Mg₃TeO₆ (space group R3̄); r2SCAN; strongest infrared line: 429 cm-1; strongest infrared line's intensity: 1361 km/mol; total infrared intensity: 6020 km/mol; highest polar longitudinal frequency: 802 cm-1
ZnWN₂ (space group P6₃/mmc); r2SCAN; strongest infrared line: 509 cm-1; strongest infrared line's intensity: 1327 km/mol; total infrared intensity: 2513 km/mol; highest polar longitudinal frequency: 720 cm-1
BaC₂ (space group C2/c); r2SCAN; strongest infrared line: 178 cm-1; strongest infrared line's intensity: 273 km/mol; total infrared intensity: 888 km/mol; highest polar longitudinal frequency: 321 cm-1
K2Al2Si3O10 (space group Fdd2); r2SCAN; strongest infrared line: 1002 cm-1; strongest infrared line's intensity: 1213 km/mol; total infrared intensity: 10142 km/mol; highest polar longitudinal frequency: 1141 cm-1
CsVO₂(SeO₃) (space group P2₁); r2SCAN; strongest infrared line: 672 cm-1; strongest infrared line's intensity: 532 km/mol; total infrared intensity: 4997 km/mol; highest polar longitudinal frequency: 995 cm-1
BaLaMnNbO6 (space group P1); r²SCAN+U and HSE06; strongest infrared line: 320 cm-1; strongest infrared line's intensity: 1382 km/mol; total infrared intensity: 11277 km/mol; highest polar longitudinal frequency: 740 cm-1
Ca₃MgTe₄ (space group P4/mmm); r²SCAN+rVV10 and r²SCAN; strongest infrared line: 178 cm-1; strongest infrared line's intensity: 1013 km/mol; total infrared intensity: 2675 km/mol; highest polar longitudinal frequency: 242 cm-1
Sm₂ReO₅ (space group P4/n); r2SCAN; strongest infrared line: 582 cm-1; strongest infrared line's intensity: 1478 km/mol; total infrared intensity: 7147 km/mol; highest polar longitudinal frequency: 776 cm-1
LiBF₄ (space group P3₁21); r2SCAN; strongest infrared line: 1046 cm-1; strongest infrared line's intensity: 1142 km/mol; total infrared intensity: 2388 km/mol; highest polar longitudinal frequency: 1162 cm-1
V₃O₅ (space group P2/c); r²SCAN+U and PBEsol+U; strongest infrared line: 494 cm-1; strongest infrared line's intensity: 1496 km/mol; total infrared intensity: 8751 km/mol; highest polar longitudinal frequency: 740 cm-1
LaBiO2Te (space group I4mm); r2SCAN; strongest infrared line: 249 cm-1; strongest infrared line's intensity: 3511 km/mol; total infrared intensity: 5934 km/mol; highest polar longitudinal frequency: 495 cm-1
MnWO3F2 (space group Cmcm); r²SCAN+U and HSE06; strongest infrared line: 657 cm-1; strongest infrared line's intensity: 2137 km/mol; total infrared intensity: 5923 km/mol; highest polar longitudinal frequency: 1026 cm-1
Mg₂Al₃CrS₈ (space group R3̄m); r²SCAN and HSE06; strongest infrared line: 318 cm-1; strongest infrared line's intensity: 3020 km/mol; total infrared intensity: 7395 km/mol; highest polar longitudinal frequency: 473 cm-1
Mg₁₅ZnO₁₆ (space group P4/mmm); r2SCAN; strongest infrared line: 392 cm-1; strongest infrared line's intensity: 10392 km/mol; total infrared intensity: 19123 km/mol; highest polar longitudinal frequency: 711 cm-1
Cs₂NaAu₃(CN)₆ (space group P6₃/mmc); r2SCAN; strongest infrared line: 2198 cm-1; strongest infrared line's intensity: 1030 km/mol; total infrared intensity: 1814 km/mol; highest polar longitudinal frequency: 2215 cm-1
Tm2O2(CN2) (space group P-3m1); r2SCAN; strongest infrared line: 2145 cm-1; strongest infrared line's intensity: 3364 km/mol; total infrared intensity: 7015 km/mol; highest polar longitudinal frequency: 2240 cm-1
MgNH (space group P6/m); r2SCAN; strongest infrared line: 431 cm-1; strongest infrared line's intensity: 224 km/mol; total infrared intensity: 1302 km/mol; highest polar longitudinal frequency: 3440 cm-1
K2Mn3(SO4)3(OH)2·2H2O (space group Cmc21); r²SCAN+U and HSE06; strongest infrared line: 3293 cm-1; strongest infrared line's intensity: 3090 km/mol; total infrared intensity: 19126 km/mol; highest polar longitudinal frequency: 3761 cm-1
alpha-Li₃CrF₆; r²SCAN+U and HSE06; strongest infrared line: 524 cm-1; strongest infrared line's intensity: 397 km/mol; total infrared intensity: 3198 km/mol; highest polar longitudinal frequency: 680 cm-1
K(NH₃)₂NH₂ (space group C222₁); r²SCAN+rVV10 and r²SCAN; strongest infrared line: 3172 cm-1; strongest infrared line's intensity: 1229 km/mol; total infrared intensity: 4006 km/mol; highest polar longitudinal frequency: 3475 cm-1
C7H7MgNO6 (space group C2/c); r²SCAN+rVV10 and r²SCAN; strongest infrared line: 3347 cm-1; strongest infrared line's intensity: 3879 km/mol; total infrared intensity: 13695 km/mol; highest polar longitudinal frequency: 3435 cm-1
Ba₃Sc₄O₉ (space group R3̄); r2SCAN; strongest infrared line: 288 cm-1; strongest infrared line's intensity: 3666 km/mol; total infrared intensity: 16261 km/mol; highest polar longitudinal frequency: 724 cm-1
fergusonite LuNbO₄ (space group C2/c); r2SCAN; strongest infrared line: 584 cm-1; strongest infrared line's intensity: 1517 km/mol; total infrared intensity: 6394 km/mol; highest polar longitudinal frequency: 842 cm-1
orthorhombic CrVO₄; r²SCAN+U and HSE06; strongest infrared line: 655 cm-1; strongest infrared line's intensity: 2099 km/mol; total infrared intensity: 6203 km/mol; highest polar longitudinal frequency: 1017 cm-1
In2ZrF6 (space group C2/m); r²SCAN+rVV10 and r²SCAN; strongest infrared line: 464 cm-1; strongest infrared line's intensity: 1060 km/mol; total infrared intensity: 3998 km/mol; highest polar longitudinal frequency: 583 cm-1
KV(HPO₃)₂ (space group Cmc2₁); r²SCAN+U and HSE06; strongest infrared line: 1017 cm-1; strongest infrared line's intensity: 2136 km/mol; total infrared intensity: 8339 km/mol; highest polar longitudinal frequency: 2557 cm-1
La₃AgSnSe₇ (space group P6₃); r²SCAN+rVV10 and r²SCAN; strongest infrared line: 145 cm-1; strongest infrared line's intensity: 1462 km/mol; total infrared intensity: 2931 km/mol; highest polar longitudinal frequency: 270 cm-1
Sr₄Bi₂O (space group P2₁/m); r²SCAN+rVV10 and r²SCAN; strongest infrared line: 414 cm-1; strongest infrared line's intensity: 832 km/mol; total infrared intensity: 2777 km/mol; highest polar longitudinal frequency: 437 cm-1
aurivilliusite (Hg₂OI); r²SCAN+rVV10 and r²SCAN; strongest infrared line: 482 cm-1; strongest infrared line's intensity: 825 km/mol; total infrared intensity: 1583 km/mol; highest polar longitudinal frequency: 531 cm-1
sillenite Bi₁₂GeO₂₀; r2SCAN; strongest infrared line: 302 cm-1; strongest infrared line's intensity: 7939 km/mol; total infrared intensity: 33873 km/mol; highest polar longitudinal frequency: 687 cm-1
W₂TeSe₃ (space group P3m1); r²SCAN+rVV10 and r²SCAN; strongest infrared line: 230 cm-1; strongest infrared line's intensity: 56.1 km/mol; total infrared intensity: 112 km/mol; highest polar longitudinal frequency: 304 cm-1
monoclinic Nb₁₂WO₃₃; r2SCAN; strongest infrared line: 737 cm-1; strongest infrared line's intensity: 14228 km/mol; total infrared intensity: 106592 km/mol; highest polar longitudinal frequency: 1008 cm-1